crystal  space group  theory  remark  energy of mixing ΔE_mix (reference states: AuLi4 and CuLi4, both in space group I4/m) [meV atom⁻¹]
tetragonal CuAu3Li16  I4/m, tetragonal  HSE06  doubtful: it includes the strain energy of another functional's geometry  0.225